Q: What does HSE12s give for Sr6Y3CdAg5 (space group Cmmm) (close pair) (remark: doubtful: it includes the strain energy of another functional's geometry)?
A: The interaction energy of the pair (negative for attraction) is -0.011 eV.

Task: estimate the HSE06 result for BeMn$_4$Sn$_7$ (space group Imm2) (distant pair) (remark: doubtful: it includes the strain energy of another functional's geometry).
Answer: interaction energy of the pair (negative for attraction) -0.172 eV

Task: estimate the OFR2 result for Al$_7$CdIn$_6$Mg$_2$Sr$_4$ (space group C2) (two solute atoms near each other) (remark: doubtful: it includes the strain energy of another functional's geometry).
Answer: interaction energy of the pair (negative for attraction) 0.095 eV

Q: What does PET-OMAD-S (machine-learned potential) give for Pt8GaCu7 (space group P2/m) (far pair) (remark: doubtful: the cell, or its vacuum, may be too small for this result)?
A: The interaction energy of the pair (negative for attraction) is 0.049 eV.